Calculated properties

## clean (10$\bar{1}$0) surface of wurtzite ZnO, surface Zn atom (bonded to 3 O, and to F of the adsorbate; level with the adsorbate-free surface's top heavy atom) beside the adsorbed product of the step WF6 → WF5* + F*, coverage 0.75 per nm²
r²SCAN ΔSCF on r²SCAN+rVV10 geometries results
remark: its lab check passed, but had no case like this; the product may have lower forms
core-level Zn 2p3/2 binding-energy shift (relative to the substrate's own line): 0.26 eV
initial-state part of the Zn 2p3/2 shift (relative to the substrate's own line): -0.08 eV
final-state (screening) part of the Zn 2p3/2 shift (relative to the substrate's own line): 0.34 eV